Simulation summary

We ran ωB97X-D3(BJ) on gaseous BFBr2⁺ (doublet, cation of: dibromofluoroborane) and found that its Hirshfeld charge on the B atom is 0.32 e, its Hirshfeld charge on the F atom is -0.04 e, its Hirshfeld charge on each Br atom is 0.36 e, its Hirshfeld spin population on the B atom is 0.01, its Hirshfeld spin population on the F atom is 0.00 and its Hirshfeld spin population on each Br atom is 0.49.

When the Si dangling bond with one Ge, one O and one Si neighbour near the interface of HfO2/SiO2 on (001)-oriented Si0.75Ge0.25 strained to Si (0.6 Å into the Si0.75Ge0.25 from interface 1, the upper (001) face of Si0.75Ge0.25 against SiO2, total charge 0, reaction: Si• + H2S → Si-SH + H) is calculated with HISS (remark: one path at one site in one model; the released atom ends up bonded, not free; an end point may not be fully relaxed; more than one step, with one saddle converged; not checked against measurements), the forward barrier is 0.48 eV.

When a single Pt adatom on hydroxylated α-Al2O3(0001), with 15.3 bridging OH per nm² (unreacted adsorbed state) is calculated with HSE06+D3(BJ)//r2SCAN+rVV10 (remark: the same calculation in r2SCAN+rVV10 missed its lab check), the binding energy against the free atom (positive if bound) is 1.79 eV.

When the Va_Al–B_Al pair in wurtzite AlN (P63mc) (charge -2, spin 1/2, about C1 symmetry, nucleus: N with 1 B at 1.59 Å and 2 Al at 1.94 to 1.95 Å, with the most spin) is calculated with r2SCAN on HSE06 geometries (remark: in a test radical the isotropic part was over 25% off the all-electron value), the isotropic ¹⁴N hyperfine coupling a is 54.2 MHz and the axial ¹⁴N hyperfine coupling b (A∥ = a + 2b) is 37.7 MHz.

We ran ωB97M-V/SMD//B3LYP-D4 with 12 explicit outer waters and a learned potential's vibrations on the aqueous conversion of [B(HPO4)(OH)2]⁻ (trigonal planar, singlet, ligand bound by 1 phosphoryl O, protonated at phosphoryl O) to [B(H2PO4)(OH)3]⁻ (tetrahedral, singlet, ligand bound by 1 phosphoryl O, protonated at phosphoryl O ×2) (balanced by liquid water; ligand, in any protonation state: phosphate) (remark: not checked against measurements; unsure by about 10 kJ/mol) and found that its standard Gibbs energy change at 25 °C is 20.0 kJ/mol.

When gaseous NbF3(NHMe) (name: trifluoro(methylamido)niobium) is calculated with ωB97M-V//ωB97X-D3(BJ) (remark: not checked against measurements), the adiabatic ionization energy is 7.18 eV.

We ran r2SCAN+rVV10//rev-vdW-DF2 on the reaction Cu(acac)2* → Cu(CH3C(O)CHC(CH2)O)(acac)* + H* on Al-terminated θ-CuAl2(001) precovered with 1.1 acac per nm² (1.83 nm² cell, acac: acetylacetonate) (remark: the same calculation in rev-vdW-DF2 missed its lab check on clean surfaces' barriers; it may split as it lands) and found that its activation barrier from the adsorbed reactant is 1.04 eV.

We ran LAK on r2SCAN geometries on an In atom (bonded to 6 O; 3.94 Å from the defect) at interstitial H (charge -1; as H on metal; nearest metals Zn at 1.7 Å, In at 1.9 Å, Zn at 2.4 Å, In at 3.1 Å and Ga at 3.5 Å) in non-crystalline InGaZnO4 (remark: such values missed their lab check, which had only other elements; a learned potential made the glass; usually not the lowest form at this charge) and found that its quadrupole coupling C_Q of ¹¹⁵In is -151 MHz.

When HCO on the Sc/Si-terminated ScSi(010) surface (c < a < b setting) is calculated with rev-vdW-DF2 (remark: this method missed its lab check; the program warned about an electronic state), the formation energy (against CH4(g), H2O(g) and H2(g)) is 0.66 eV.

We ran HSE06 hybrid DFT on Cr_Zr in monoclinic ZrO2 (lowest-energy configuration for each charge state) (remark: the supercell may bias an open shell's anisotropy; not checked against measurements) and found that its lowest principal value of the elastic dipole (positive if it expands the crystal) (charge -2, Fermi level at the valence band top) is -2.1 eV, its middle principal value of the elastic dipole (positive if it expands the crystal) (charge -2, Fermi level at the valence band top) is 4.9 eV and its highest principal value of the elastic dipole (positive if it expands the crystal) (charge -2, Fermi level at the valence band top) is 10.1 eV.

When the reaction OH* + AcOH → OAc* + H2O (AcOH = acetic acid) on OH-terminated wz-CoO(0001), 5.7 bridge-bonded OH per nm², a model for cobalt's native oxide (1.40 nm² supercell, gas pressure 10 Pa) is calculated with transition-state theory on optB88-vdW//r2SCAN+rVV10 (remark: r2SCAN+rVV10 missed its lab check on sticking probabilities; an upper limit; no saddle was found; this method nearly closes the oxide's gap; with estimated vibrations), the log10 of the net rate per site in s⁻¹, ignoring competing reactions (150 °C) is 4.5, the log10 of the net rate per site in s⁻¹, ignoring competing reactions (250 °C) is 4.5, the log10 of the net rate per site in s⁻¹, ignoring competing reactions (350 °C) is 4.4 and the log10 of the net rate per site in s⁻¹, ignoring competing reactions (450 °C) is 4.4.

When regular silicon-silicon bond near the interface of SiO2 on Si(001) (0.2 Å into the amorphous SiO2 from interface 2, total charge 0, reaction: Si-Si + HF → Si-F + H-Si) is calculated with r2SCAN meta-GGA (remark: one path at one site in one model; only H's modes are counted; not checked against measurements), the zero-point correction to the forward barrier (with hydrogen) is -0.144 eV, the zero-point correction to the forward barrier (with deuterium) is -0.102 eV, the zero-point correction to the reverse barrier (with hydrogen) is -0.095 eV, the zero-point correction to the reverse barrier (with deuterium) is -0.067 eV, the zero-point correction to the reaction energy (with hydrogen) is -0.049 eV and the zero-point correction to the reaction energy (with deuterium) is -0.035 eV.